Calculated properties

In2B3Se3 (P-1) by r2SCAN => shear modulus 7 GPa, Young's modulus 17 GPa
ThCN (C2/m), gap: G0W0, wavelength: 193, period: 100, width: 30, height: 150 by r2SCAN with the gap of G0W0@r2SCAN, with independent particles => film's refractive index n at 193 nm 2.28, film's extinction coefficient k at 193 nm 1.83
B4AsP3 (P-43m), temperature: 300 by Boltzmann equation in PET-MAD, on a structure that the potential relaxed and DFT didn't => mean lattice thermal conductivity at 300 K by the Boltzmann equation in a learned potential 345.89 W/(m K), lattice thermal conductivity in its best direction at 300 K by the Boltzmann equation in a learned potential 345.89 W/(m K), lattice thermal conductivity in its worst direction at 300 K by the Boltzmann equation in a learned potential 345.89 W/(m K), ratio of the best direction's lattice thermal conductivity to the worst's at 300 K by the Boltzmann equation in a learned potential 1.00, mean lattice thermal conductivity with one isotope of each element at 300 K by the Boltzmann equation in a learned potential 362.82 W/(m K), mean width of the phonons, as a share of their frequency, at 300 K by the Boltzmann equation in a learned potential 0.15 %
LiFeTi2O6 (R3) by r2SCAN+U => bulk modulus 164 GPa
NaIn5Te8 (I-4m2), temperature: 600, bands: hse06, carriers: holes, doping: 19 by AMSET without the carriers' screening of phonons (r2SCAN's bands fitted to HSE06's, with spin-orbit coupling) => Seebeck coefficient with 10¹⁹ holes per cm³ at 600 K by AMSET 414 μV/K, peak power factor with holes at 600 K by AMSET 3.8 μW/(cm K²), peak power factor with holes at 600 K by AMSET along the best axis 4.8 μW/(cm K²), ratio of the best axis's peak power factor with holes at 600 K by AMSET to the worst axis's at that doping 2.9, peak figure of merit with holes at 600 K for an assumed lattice 0.20
LaSbSiO6 (P-6c2) by HSE06 => volume 12.5 Å³/atom
Ca4YScN4 (P2/m) by r2SCAN => phonon-limited resistivity at 300 K along the best direction in r2SCAN, with any correction for spin-orbit coupling 5.75 μΩ cm, product of density and phonon-limited resistivity at 300 K 26.9 μΩ cm g/cm³
V4P7 (P-4m2) by r2SCAN => calculated band gap 0.00 eV
pseudobrookite Sc2TiO5, (023) slab by r2SCAN => surface energy 1.05 J/m2
Li3Mn3Sn2 (P4mm) by r2SCAN => calculated band gap 0.00 eV
Fe3Zn (Pm-3m) by revTPSS => net moment 1.81 μB/atom
wurtzite CdTe (P63mc), temperature: 900, bands: hse06, carriers: electrons, doping: 19 by phonons at Γ and the response to a field (r2SCAN) => static permittivity, as AMSET was given it 10.4, polar phonon's effective energy 20 meV